Simulation summary

Crystal, Symmetry, Case, Theory, Remark, Result
monoclinic As1 Pd2 Se1, "P21/c, no. 14", -, GGA-PBEsol, -, incompressibility 110 GPa
tetragonal Ca1 In7 Ir2, "I4/mmm, no. 139", -, r²SCAN+SOC, -, DOS near EF (about ±0.2 eV) 0.517 states/eV per atom
In5GaP2Sb4, Pmm2, "neutral Ga-on-P antisite (next to 2 Ga and 2 In), 24-atom cell, from the pure elements", rMS-RPBEl, doubtful: it includes the strain energy of another functional's geometry, ΔEf 1.07 eV
V2GaC, P63/mmc, "Nb substituting for Ga, 1 in 8", DFT-LDA, -, DOS near EF (about ±0.4 eV) 0.574 states/eV per atom